Computed values

[HSE06 hybrid DFT] CrVC [P-31m], in the VCrN lattice: theoretical electronic band gap = 0.0 eV
[HISS+SOC] C6H6ClNO [P2_1]: theoretical electronic band gap = 5.2 eV
[r2SCAN meta-GGA] Cs4Mg2Cd2Sb3P [Fmm2], at 1.5 GPa: theoretical electronic band gap = 0.6 eV
[HSE12s] MoPb3O6 [C2/m], -1% (001) biaxial strain: theoretical electronic band gap = 2.1 eV
[r²SCAN+SOC] La4IrRh3Au2 [Cm], +2.25% uniaxial strain along [100], other dimensions held: theoretical electronic band gap = 0.0 eV
[HSE06 hybrid DFT] Pt4Au2Ag3 [C2/m]: theoretical electronic band gap = 0.0 eV
[r2SCAN meta-GGA] CuAg2S2 [P2_1/c], at 16 gigapascals: theoretical electronic band gap = 0.0 eV
[DFT-LDA] VNb3Se8 [P-6m2]: theoretical electronic band gap = 0.0 eV